A (100)-oriented surface of BaZnO2 (barium zincate) in Pna21, No. 33 (d_slab = 6.3 Å) was studied in r2SCAN+D3(BJ), where its VBM depth below vacuum equals 3.38 eV.

The (10-10) surface of La3RuIn in P63/mmc (6.5 Å film) was studied in HSE06, where its electronic density of states near the Fermi level (within about 0.2 eV) equals 0.753 states/eV per atom.

Within MACE-MPA-0 (machine-learned potential), a (0001)-oriented surface of hcp barium metal in P63/mmc, No. 194 (d_slab = 14.2 Å) is found to have a specific surface energy of 0.24 J m-2.

intermetallic Rh3Ni in Fmmm, No. 69 was studied in LDA, where its electronic density of states near the Fermi level (within about 0.4 eV) equals 1.582 states/eV per atom and its largest local spin magnetic moment μ_spin equals 0.000 μB.

A (10-11)-oriented surface of intermetallic Pt2Ag in P-3m1, No. 164 (d_slab = 13.6 Å) was studied in HSE06, where its vacuum work function equals 5.15 eV.

Within r²SCAN, Np2Pd2In in P4/mbm (remark: not the ground state; doubtful: the cells may be in different spin or electronic states, so their differences needn't come from the stated change) is found to have an electronic density of states near the Fermi level (within about 0.4 eV) of 0.991 states/eV per atom and a spin polarization near EF of 45.30 %.

Within PET-OMat-S (machine-learned potential), NdCoAsO in P4/nmm, No. 129 is found to have a V/N of 16.5 Å³/atom.

intermetallic Ru2CuAl3 in P4/nmm, No. 129 was studied in AM05, where its electronic density of states near the Fermi level (within about 0.4 eV) equals 0.348 states/eV per atom.